Pd3Au2Al2 in C2/m by r²SCAN (remark: metallic, and in good metals electrons carry most of the heat) → bulk-to-shear modulus ratio 3.40, P-wave velocity V_P 4.15 km/s, transverse speed of sound 1.91 km/s, average sound velocity 2.15 km/s, Debye temperature 257 K, minimum phonon thermal conductivity 0.71 W/(m·K)
Cs3Li2SnI9 in P-3m1 by r²SCAN+rVV10 → electron occupation of the 5p subshell per cesium atom 6.0, VBM-referenced center of mass of the occupied Cs 5p partial DOS -7.57 eV, electron occupation of the 5s subshell per tin atom 1.3, VBM-referenced center of mass of the occupied Sn 5s partial DOS -7.78 eV, electron occupation of the 5p subshell per tin atom 2.1, electron occupation of the 5p subshell per iodine atom 5.5
Mn5(HPO4)2(PO4)2·4H2O in C2/c by r²SCAN+U → 11 component of the elastic stiffness tensor in Voigt notation 119 GPa, 12 component of the elastic stiffness tensor in Voigt notation 57.9 GPa, 13 component of the elastic stiffness tensor in Voigt notation 52.6 GPa, 22 component of the elastic stiffness tensor in Voigt notation 130 GPa, 23 component of the elastic stiffness tensor in Voigt notation 67.7 GPa, 33 component of the elastic stiffness tensor in Voigt notation 139 GPa
TiNb11 in Cmmm by r²SCAN → 11 component of the elastic stiffness tensor in Voigt notation 205 GPa, 12 component of the elastic stiffness tensor in Voigt notation 170 GPa, 13 component of the elastic stiffness tensor in Voigt notation 131 GPa, 22 component of the elastic stiffness tensor in Voigt notation 202 GPa, 23 component of the elastic stiffness tensor in Voigt notation 134 GPa, 33 component of the elastic stiffness tensor in Voigt notation 238 GPa
Cm2Ni2Cu in Immm by r²SCAN → Bader basin volume averaged over Cm sites 20.8 Å^3, mean Bader atomic volume of nickel 16.1 Å^3, mean Bader atomic volume of copper 16.2 Å^3
Ca₃NiIn₃Si₂ in #189 by r²SCAN → ε′(633 nm) 2.3, imaginary part of the dielectric constant at a wavelength of 633 nm 27
SnCl₄ in #14 by r²SCAN + SOC → r2SCAN band gap with spin-orbit coupling 3.76 eV
C₁₅H₁₉NO₄ in #2 by r²SCAN+rVV10 → E(VB) − E(VB−1) 0.25 eV